Computed values

compound	symmetry	case	method	remark	result
Sr5Bi2OS	P4/mmm	-	r2SCAN+SOC	The undoped crystal's own electrons and holes change the coefficient by 10 μV/K or more up to 10¹⁸ per cm³ at 900 K, and the second set's often at heavier doping and lower temperature too. Those values hang on the gap, and on giving electrons and holes the same relaxation time. r2SCAN usually makes a gap too narrow. HSE06 gives these bands a gap of 0.90 eV	σaa/τ at zero doping and T = 300 K 1.5e-06 ×10¹⁸ per Ω m s; intrinsic c-axis conductivity per unit relaxation time (σc/τ) at T = 300 K 1.8e-07 ×10¹⁸ per Ω m s
SrAg2SnSe4	I222	-	r2SCAN+rVV10	-	r.m.s. amplitude of vibration of silver parallel to the a axis at 298 K 0.142 Å; Ag rms displacement from equilibrium along b, ⟨u_b²⟩^(1/2), at 298 K 0.174 Å; √⟨u_c²⟩ of Ag at 298 K 0.200 Å; r.m.s. amplitude of vibration of strontium parallel to the a axis at 298 K 0.158 Å; Sr rms displacement from equilibrium along b, ⟨u_b²⟩^(1/2), at 298 K 0.151 Å; √⟨u_c²⟩ of Sr at 298 K 0.117 Å
Cu₄Ni₂Pt₃	C2/m	-	DFT-r2SCAN	-	EFG asymmetry (Ni) 0.16
Au₂Rb₂S₄Ti	P4₂/mcm	-	r2SCAN+rVV10	-	absolute value of the nuclear quadrupole coupling constant of gold 145 MHz; frequency of the uppermost Au NQR line 73.4 MHz
FeMn₂O₄	C2/c	-	r2SCAN+U	-	B/G 2.89; longitudinal elastic wave velocity (vl) 7.00 km s⁻¹; speed of sound (transverse waves) 3.41 km s⁻¹; average sound speed v_avg 3.83 km s⁻¹; Debye temperature (ΘD) 510 K; κph,min 1.5 W/mK
Pt₂SnSr₂	Immm	-	DFT-r2SCAN	-	EFG asymmetry (Sn) 0.13
Au₂CaGe₂Sr	P3̄m1	-	DFT-r2SCAN	-	frequency of the uppermost Ge NQR line 1.55 MHz
MoPd₃Pt₄	I4/mmm	-	DFT-r2SCAN	-	principal EFG component Vzz at the Pt site -6.37 ×10²¹ V/m²; EFG asymmetry (Pt) 0.18
AlCaF₆In	P312	-	DFT-r2SCAN	-	refractive index n⊥ for polarisation normal to c 1.526; index of refraction for c-polarized light 1.515
AuHfZr₂	P4mm	-	DFT-r2SCAN	-	principal EFG component Vzz at the Au site -21.0 ×10²¹ V/m²; EFG asymmetry (Au) 0.00
AuSi	Cmcm	-	DFT-r2SCAN	-	principal EFG component Vzz at the Au site 51.0 ×10²¹ V/m²; EFG asymmetry (Au) 0.32; absolute value of the nuclear quadrupole coupling constant of gold 675 MHz; frequency of the uppermost Au NQR line 343 MHz
CoSc₃Sn	P6₃/mmc	-	DFT-r2SCAN	-	principal EFG component Vzz at the Sc site -3.94 ×10²¹ V/m²; EFG asymmetry (Sc) 0.56; absolute value of the nuclear quadrupole coupling constant of scandium 21.0 MHz; frequency of the uppermost Sc NQR line 4.34 MHz; principal EFG component Vzz at the Co site -6.66 ×10²¹ V/m²; EFG asymmetry (Co) 0.00
In₂TaTi₅	I4/mmm	-	r2SCAN+SOC	-	μ_orb of Ta (spins ∥ c) -0.009 Bohr magnetons
TiAuIn	P63/mmc	197Au Mössbauer spectrum	DFT-r2SCAN	-	quadrupole splitting ΔEQ of Au 1.94 mm/s; principal EFG component Vzz at the Au site 18.2 ×10²¹ V/m²; EFG asymmetry (Au) 0.13
Bi₄Se₇Si	P3̄m1	-	HSE06+SOC	-	Sc (undoped, 300 K) -4 μV/K
RhAs2O6	C2/m	-	r2SCAN shifted to the HSE06 gap	-	refractive index at 589 nm for light polarized at 17° to a 2.21; RI at 589 nm (22° from the c axis) 2.32
IrMoRh₂	Cmcm	-	DFT-r2SCAN	-	principal EFG component Vzz at the Ir site -3.95 ×10²¹ V/m²; EFG asymmetry (Ir) 0.43; absolute value of the nuclear quadrupole coupling constant of iridium 78.0 MHz; frequency of the uppermost Ir NQR line 40.2 MHz
Si₃N₄ glass	-	Co_Si, site-averaged	DFT-HSE06	this method failed its lab check in oxides; a learned potential made the glass; only 1 of 6 sites gave a value	effective electron–electron correlation energy U (charge state -1) 1.55 eV
K2CuAuI6	I4/mmm	197Au Mössbauer spectrum	r2SCAN+rVV10	-	quadrupole splitting ΔEQ of Au 0.84 mm/s; principal EFG component Vzz at the Au site 7.91 ×10²¹ V/m²; EFG asymmetry (Au) 0.00
Co₃MgZr₂	P4/mmm	-	r2SCAN+SOC	-	MCA constant 0.041 MJ/m³; magnetic anisotropy energy (MAE) 0.0081 meV per magnetic atom
film of Ni₂In on Ge(110)	-	-	DFT-r2SCAN	-	interfacial energy per unit area (γ_int) 0.39 J m⁻²
CF₂Sc₂	P3̄m1	C_F, growth conditions giving the lowest defect formation energy	r2SCAN+rVV10 with HSE06 band edges	further charges may be stable	E_form at the VBM (q = +2) 0.41 eV
MgSb₂Sr	Pnma	-	r2SCAN+rVV10	-	absolute value of the nuclear quadrupole coupling constant of magnesium 0.337 MHz; frequency of the uppermost Mg NQR line 0.096 MHz
O₄Sn₂Ti	P4₂/mbc	Cl_O, 8h site at (0.1, 0.62, 0), under the most favorable growth conditions for the defect	r2SCAN with HSE06 band edges	further charges may be stable	formation energy ΔEf with the Fermi level at the center of the bandgap 1.10 eV
PbS(110)/AlWO₄(201̄)	-	-	r2SCAN+rVV10 with HSE06 band edges	this method missed its lab check	conduction-band edge of PbS above that of AlWO₄ -0.12 eV
P6322 CaTa4O11(10-12) on Pmc21 ScAlN2(010) [wurtzite (10-10)]	-	-	r2SCAN+rVV10	-	separation work 2.27 J m⁻²
F₆SnZr	P2/c	S_F, Wyckoff position 4g (0.24, 0.31, 0.42), chemical potential limit giving the lowest defect formation energy	r2SCAN+rVV10 with HSE06 band edges	further charges may be stable	E_form at the VBM (q = +2) -0.72 eV
B2 RuTa	-	-	DFT-r2SCAN	-	magnon stiffness constant D 1390 meV Å²; Aex 9.6 pJ/m
Fe₃Si₂Y	P6/mmm	-	r2SCAN+SOC	-	MCA constant -0.76 MJ/m³; magnetic anisotropy energy (MAE) -0.14 meV per magnetic atom
AgAuBa	P6̄m2	197Au Mössbauer parameters	DFT-r2SCAN	-	quadrupole splitting ΔEQ of Au 2.59 mm/s; principal EFG component Vzz at the Au site 24.4 ×10²¹ V/m²; EFG asymmetry (Au) 0.00
Fe₅Ti₆W	Immm	-	r2SCAN+SOC	-	MCA constant 0.23 MJ/m³; magnetic anisotropy energy (MAE) 0.048 meV per magnetic atom; magnetocrystalline anisotropy field μ₀H_A 2.6 T; κ (magnetic hardness) 2.40; upper limit of the energy product 10 kJ/m³
chalcopyrite CuInS₂	I4̄2d	In_S	DFT-HSE06	-	ε(+1/0) − Ev 0.92 eV; Ec − ε(+1/0) 0.28 eV